Calculated properties

Formula	Symmetry	System	Functional	Largest shift of a host atom [Å]
ordered Sn$_{0.1875}$Ge$_{0.75}$Si$_{0.0625}$	No. 156	neutral fluorine interstitial defect (F$_{i}$), 48 atoms per supercell	DFT (r2SCAN)	0.124
In$_{7}$P$_{6}$Sb	No. 1	neutral antimony self-interstitial (Sb$_{i}$), 28 atoms per supercell	DFT (r2SCAN)	0.816
SrCuP	No. 187	neutral helium interstitial defect (He$_{i}$), 24 atoms per supercell	DFT (r2SCAN)	0.125
K$_{2}$Pd$_{3}$Se$_{4}$	No. 70	neutral helium interstitial defect (He$_{i}$), 36 atoms per supercell	DFT (r2SCAN)	0.364